First-principles data

Calculations on an In atom (neighbours O at 2.10, 2.14, 2.17, 2.25, 2.25 and 2.33 Å; nearest metal Ga at 3.07 Å; 4.38 Å from the defect) at an O vacancy (charge +1; the missing O was bonded to 3 In and 1 Zn; nearest metals In at 1.4 Å, In at 2.5 Å, In at 2.6 Å, Zn at 2.6 Å and Zn at 3.6 Å) in amorphous In-Ga-Zn oxide (In:Ga:Zn = 2:1:1) with r2SCAN meta-GGA (remark: not checked against measurements; a learned potential made the glass; it may ionize in a larger cell; this method's Ga and In couplings were 30 to 70% too small in two measured radicals; the isotropic part lacks core polarization; this form is never the stable one in HSE06) yield an isotropic hyperfine parameter a for In-115 of 200 MHz, a smallest-magnitude principal value of the ¹¹⁵In hyperfine tensor of 197 MHz, an intermediate-magnitude principal value of the ¹¹⁵In hyperfine tensor of 197 MHz and a principal ¹¹⁵In hyperfine coupling constant of greatest magnitude of 204 MHz.

With RPBE, we obtain for Cl at the Σ19 (116)[1-10] symmetric tilt grain boundary in bcc Mo (one solute atom per 0.61 nm²) (remark: only its sign in r2SCAN was checked against measurements) a Rice-Wang change in work of separation per solute atom, solute left in its as-cleaved position (negative if embrittling) of -3.40 eV.

Calculations on B on the O site (B_O) in normal spinel Al2MgO4 with HSE06 hybrid DFT yield a ZPL for capture of a valence-band hole (initial charge state +2) of 3.84 eV, an E_rel (h⁺ capture at q = +2) of 1.69 eV, a mean phonon energy ħω for hole capture at q = +2 of 90 meV, a Huang–Rhys factor (lower bound) for hole capture in the +2 charge state of 18.8, a classical barrier ΔEb for non-radiative hole capture in the +2 charge state of 0.69 eV and an Eem (radiative h⁺ capture, initial charge +2) of 2.16 eV.

Calculations on the reaction O-Zr(C5H5)(NMe2)2* + H2O + H2O → O-Zr(C5H5)(NMe2)(OH)* + HNMe2 + H2O (co-reactant's ligand exchange; following O-H* + ZrCp(NMe2)3 → O-Zr(C5H5)(NMe2)2* + HNMe2; the grafted Zr is bonded to one O of the surface) on α-cristobalite SiO2(101) with 4.9 single silanols per nm² (1.63 nm² cell) with HSE06-D3(BJ)//r2SCAN+rVV10 (remark: r2SCAN+rVV10 missed its lab check on barriers; a higher saddle may lie on the way) yield an energy barrier measured from the adsorbed state of 0.85 eV, a transition state energy with respect to the isolated reactants of -0.48 eV, a reverse barrier height with respect to the products in their adsorbed state of 0.87 eV and an energetic span δE, max(Ej − Ei) with state j after state i, desorption included of 0.88 eV.

With ωB97M-V//r2SCAN+rVV10, we obtain for an inhibitor layer of (dimethylamino)trimethylsilane (bound by SiMe3(NMe2) → SiMe3(NMe2)*) on F-terminated amorphous Al2O3 (7.2 F nm⁻²) (1.11 nm² cell) (remark: r2SCAN+rVV10 missed its lab check on layers' densities and losses; one more molecule would fit; one patch of a glass that a learned potential made; the slab has a lower form) a saturation coverage θ_sat (filled until no sites remain or further molecules gain over 0.5 eV less than the first) of 0.9 molecules per nm².

With r2SCAN meta-GGA, we obtain for the (311) surface of CoSi2 (Fm-3m) (fluorite-type structure, 16.0 Å slab, relaxed in the 1×1 cell, cut between atomic planes 0.40 Å apart, with Co outermost on one side and Si on the other, on the side cut with Co outermost, for the Si atom 1.57 Å below the outermost atom) (remark: may be of another magnetic state; r2SCAN probably overstates the clean faces' magnetism) an atomic displacement along the outward surface normal from the bulk-truncated position of 0.06 angstrom, an in-plane displacement from the bulk position of 0.05 angstrom, a Bader charge of 0.42 e and a nearest Si–Co separation of 2.287 angstrom.

Calculations on the reaction P-O + H2O → P-OH + H-O of one molecule with one P-O bond in P2O5-SiO2 glass with an atomic ratio Si:P of 8:1 (model composition Si32P4O74) (lowest found in a search over such bonds) with r2SCAN+rVV10 (remark: this method missed its lab check on reaction energies; the glass is a bond-switching model) yield a product-state energy with the free molecule plus empty glass as the zero of energy (negative = more stable) of -0.83 eV.

Calculations on a Si dangling bond (backed by three O) with added F near the interface of SiO2 on Si0.75Ge0.25(110) strained to Si (4.3 Å into the amorphous SiO2 from interface 2) with HSE06 hybrid DFT (remark: one site in one model; the site was built around H, so may be tight; a lower structure may be missing; not checked against measurements) yield an E_bind of F (isolated-atom reference, positive = stable against loss of the atom), same charge 0 with and without the atom of 6.91 eV, a binding energy relative to an isolated F atom (positive if bound) with the Fermi level at the valence band maximum of Si0.75Ge0.25 of 6.34 eV, a F binding energy Eb (free-atom reference, positive if bound, EF at Si0.75Ge0.25 midgap) of 6.79 eV and an energy cost of removing the bound F as a free atom with EF at the conduction band edge of Si0.75Ge0.25 of 6.91 eV.

Calculations on interstitial H near the interface of amorphous HfO2 on amorphous InGa3Zn2O8 (1.4 Å into the amorphous InGa3Zn2O8 from interface 1, bonded to 1 O at charge +1, bonded to 1 In + 1 Zn at charge -1) with HISS (remark: one site in one model; one charge is only metastable; the glass itself may hold the carrier; includes a wider rearrangement of the stack; the same calculation in HSE06 missed its lab check) yield a (+1/-1) charge transition level above the VBM of amorphous InGa3Zn2O8 of 4.38 eV.

Calculations on the gas-phase reaction Ru(cyclo[CHCHCHCHN])(EtCp) + C6H5OH → Ru(OC6H5)(EtCp) + cyclo[CHCHCHCHNH] (second reactant: a molecular model of a phenolic hydroxyl; surface modeled: an oxidised carbon mask, or a resist) with ωB97M-V//ωB97X-D3(BJ) (remark: not checked against measurements; the saddle lies below the separated products) yield an enthalpy barrier at 298 K with respect to the free reactants on the singlet potential energy surface of 90.6 kJ/mol.

With r2SCAN+rVV10, we obtain for graphene-supported Pd_4 cluster (unreacted with the surface) (remark: this method missed its lab check) an energy of the heaped or upright form less the flat-lying form of -0.83 eV.

Calculations on a free-standing (110) slab, 4.02 nm thick, of AlIr (Pm-3m) (19 atomic layers, 300 K, current along [1-10]) with PBEsol + non-self-consistent spin-orbit coupling on rescaled r2SCAN geometries (remark: not checked against measurements) yield a ballistic-limit G/W (chemical potential shift Δμ = -0.2 eV) of 12.9 G₀/nm, a ballistic-limit G/W (chemical potential shift Δμ = -0.1 eV) of 12.7 G₀/nm, a ballistic-limit G/W (chemical potential shift Δμ = +0.1 eV) of 13.8 G₀/nm and a ballistic-limit G/W (chemical potential shift Δμ = +0.2 eV) of 16.0 G₀/nm.

With r2SCAN+rVV10, we obtain for Ru(0001) with adsorbed CF4 and no other surface species or termination layer (coverage 0.99 per nm², intact) a surface preparation energy (distortion to the adsorption geometry) of 0.00 eV, an E(adsorbate in adsorbed geometry) − E(relaxed free adsorbate) of 0.00 eV, an adsorbate-slab interaction energy, excluding deformation energies of -0.24 eV, a nonlocal dispersion contribution to the adsorption energy of -0.20 eV, a zero-point vibrational energy difference upon adsorption of 0.01 eV and a highest-frequency harmonic mode of the adsorbate of 1244 cm⁻¹.

Calculations on an O atom (bonded to 2 In and 1 Ga; to 3 In and 1 Ga without the defect; 3.48 Å from the defect) at an O vacancy (charge +2; the missing O was bonded to 2 In and 1 Ga; nearest metals In at 2.5 Å, In at 2.6 Å, Ga at 2.9 Å, Ga at 3.1 Å and In at 3.5 Å) in a-InGaO (In:Ga = 3:1) with LAK on r2SCAN geometries (remark: such values missed their lab check; a learned potential made the glass) yield a ¹⁷O quadrupolar coupling constant C_Q of 4.19 MHz.

Calculations on a free-standing (110) slab, 1.09 nm thick, of Ir (Fm-3m) (8 atomic layers, with 9.5 Cl atoms/nm² adsorbed in an ordered layer on the top face, 300 K, current along [001]) with RPBE on rescaled r2SCAN geometries (remark: not checked against measurements; functionals differ widely on its moments; the adsorbed atoms are so close that they probably repel and overlap) yield a ballistic-limit G/W (chemical potential shift Δμ = -0.2 eV) of 12.7 G₀/nm, a ballistic-limit G/W (chemical potential shift Δμ = -0.1 eV) of 12.9 G₀/nm, a ballistic-limit G/W (chemical potential shift Δμ = +0.1 eV) of 15.0 G₀/nm and a ballistic-limit G/W (chemical potential shift Δμ = +0.2 eV) of 15.2 G₀/nm.

Calculations on Mn impurity at the Σ9 (221)[1-10] symmetric tilt grain boundary in face-centered cubic Rh (one solute atom per 0.87 nm²) with GGA-PBEsol (remark: the same calculation in r2SCAN missed its lab check) yield a minimum segregation energy over all sites, relative to a substitutional site in bulk Rh (negative if bound) of -0.06 eV.

Calculations on one Cu adatom on Cu(100) with substitutional Mn at x = 0.25 in the first atomic layer with GGA-PBEsol (remark: the added element's arrangement is assumed) yield a shortest interatomic distance to Cu at the top of the lowest hopping barrier of 2.27 angstrom, an adatom height at the transition state of the easiest hop, relative to the clean surface's outermost atom of 1.79 angstrom, a Bader charge at the saddle point of the lowest-barrier hop of -0.11 e and an abs(ms) of the adatom from Hirshfeld partitioning, saddle point of the lowest-barrier hop of 0.09 μ_B.

Calculations on a surface O atom (bonded to 3 Ti; 0.9 Å below the surface's top heavy atom; one of 9 alike) of pristine anatase TiO2(001) with PBEsol ΔSCF on r2SCAN+rVV10 geometries (remark: the real surface's full reconstruction is left out) yield an EB(O 1s) (E_vac = 0, calibrated to one experimental line) of 535.22 eV and an O 1s core-level shift with respect to the substrate line of -0.01 eV.

With r2SCAN meta-GGA, we obtain for an O atom (bonded to 2 In and 1 Ga; to 3 In and 1 Ga without the defect; 3.20 Å from the defect) at an O vacancy (charge +2; the missing O was bonded to 3 In and 1 Ga; nearest metals Ga at 2.1 Å, In at 2.4 Å, In at 2.6 Å, Ga at 3.2 Å and In at 3.3 Å) in a-InGaO (In:Ga = 2:1) (remark: not checked against measurements; a learned potential made the glass; without the cell's charged background, about 0.2 eV higher per unit of positive charge; with the core hole its sign may differ) an initial-state contribution to the O 1s binding energy shift from the average over O atoms in the defect-free film of 0.05 eV and an initial-state oxygen 1s core-electron binding energy minus that of the same atom without the defect of -0.50 eV.

Calculations on gaseous AlH2⁻ (singlet, anion of: aluminium dihydride) with ωB97X-D3(BJ) yield a r(Al-H) (center to ligand) of 1.693 angstrom and a H–Al–H interatomic angle of 95 °.

Calculations on an O atom (bonded to 3 Ga; to 4 Ga without the defect; 3.82 Å from the defect) at an O vacancy holding one H (charge +1; as H on metal; the missing O was bonded to 3 Ga; nearest metals Ga at 1.8 Å, Ga at 1.8 Å, Ga at 2.6 Å, Ga at 3.1 Å and Ga at 3.4 Å) in Ga2O3 (amorphous) with r2SCAN meta-GGA (remark: such values missed their lab check; a learned potential made the glass) yield a ¹⁷O quadrupolar coupling constant C_Q of -3.15 MHz and a quadrupolar asymmetry parameter ηQ of 0.82.

With r2SCAN+rVV10, we obtain for the reaction [C5H7O2]* + Hf(NMe2)4 → NMe2* + [C5H7O2]Hf(NMe2)3* (Hf(NMe2)4 = tetrakis(dimethylamido)hafnium) at a full inhibitor layer of acetylacetone (enol) (bound by Hacac → C5H7O2* + ½ H2; 3.4 per nm²) on bare TiN(100) (1.78 nm² cell) (remark: not checked against measurements; from a constrained structure, not a true saddle) a TS energy relative to separated reactants of 2.91 eV.

With LDA on r2SCAN+rVV10 geometries, we obtain for a substrate-free ZrO2 film 8 cation layers thick, cut parallel to the (110) plane of the monoclinic P21/c crystal (with 5 H2O taken up on each face per 39 Å² cell) (remark: the same calculation in r2SCAN+rVV10 missed its lab check) a γ_surf (mean of both faces, relative to the crystal and free H2O at 0 K) of -1.48 J/m2 and an integral adsorption energy per H2O, starting from the uncovered film (negative for exothermic uptake) of -1.462 eV.

With PBE0-D3(BJ)//ωB97X-D3(BJ), we obtain for the electron-impact fragmentation of SiF3(NH2) gas into the positive ion SiF3⁺ and the negative ion NH2⁻ (remark: not checked against measurements) a thermochemical threshold at 0 K of 13.60 eV.

With GGA-PBEsol, we obtain for O-deficient orthorhombic Pca2_1 HfO2 with uncompensated vacancies on 3.12% of the O sites ((001) film at +2% biaxial strain, Hf32O62 cell) (remark: not checked against measurements) a tr(ε^S)/3 (static, relative) of 24.8, a static relative permittivity εr along the film normal at constant strain of 24.1, a mean optical dielectric constant of 5.56, a static dielectric constant along the long a axis at fixed strain of 22.0, a static dielectric constant along b at fixed strain of 28.3 and a κ along the polar axis c (static, fixed strain) of 24.1.

Calculations on Al on the Pb site (Al_Pb) in tetragonal TiPbO3 with DD-RSH-CAM (remark: this method missed its lab check) yield an ε(+1/0) − Ev of 2.84 eV and an Ec − ε(+1/0) of 1.04 eV.

Calculations on the vacancy-F pair (V_La–F_O) in hexagonal La2O3 (P-3m1) (in its lowest form at each charge) with HSE06 hybrid DFT (remark: the supercell may bias an open shell's anisotropy; not checked against measurements) yield an algebraically smallest eigenvalue of Pij, the elastic dipole tensor, in the -3 charge state with EF at the valence-band edge (positive if the crystal expands) of 6.0 eV, a P2 (principal elastic dipole components ordered P1 ≤ P2 ≤ P3, positive = expansive), q = -3, EF = E_VBM of 11.3 eV and a largest principal value of the elastic dipole tensor in charge state -3 with the Fermi level at the VBM (positive for lattice expansion) of 11.6 eV.

With HSE06 ΔSCF on r2SCAN geometries, we obtain for an O atom (neighbours Ga at 1.86 Å (which has 4 O), In at 2.10 Å (5 O), In at 2.13 Å (6 O)) in amorphous indium gallium zinc oxide with an atomic ratio of In:Ga:Zn = 2:2:1 (defect-free, quenched sample 5) (remark: not checked against measurements; a learned potential made the glass) an O 1s binding energy relative to the average for oxygen in the defect-free film of -0.12 eV.

Calculations on the gas-phase electron-impact dissociative ionization e + Rh(C2H4)(CO) → Rh(CO)⁺ + C2H4 + 2e with CCSD(T)//ωB97X-D3(BJ) (remark: not checked against measurements; a large triples correction) yield a thermochemical threshold at 0 K of 9.21 eV.

With scalar-relativistic CCSD(T), we obtain for the germanium–rhodium neutral-atom pair in isolation (lowest electronic state found, relative to the separate atoms) (remark: not checked against measurements) a two-body interaction energy at 1.5 Å separation of 10.42 eV, a two-body interaction energy at 1.6 Å separation of 4.471 eV, a two-body interaction energy at 1.8 Å separation of -1.479 eV and a two-body interaction energy at 2 Å separation of -3.415 eV.

With HSE06-D3(BJ)//r2SCAN+rVV10, we obtain for the reaction Zr(py)* + 4 F* → ZrF4(py)(g) (py = pyridine) at the added Zr atom (originally bonded to 6 F) on β-ZrF4(100) + 1 ZrF4 unit (1.54 nm² cell) (remark: not checked against measurements) an etch product desorption energy of 2.35 eV.

With ωB97X-D3(BJ), we obtain for the transition state of the gas-phase ligand exchange SiH2Cl2 + Al(N(CH3)2)3 → SiHCl2N(CH3)2 + AlH(N(CH3)2)2 (singlet path, step 1 of 2) a d(Al–H) for the bond formed by the reaction of 1.85 angstrom and a Mayer bond order of the new Al–H bond made by the reaction of 0.31.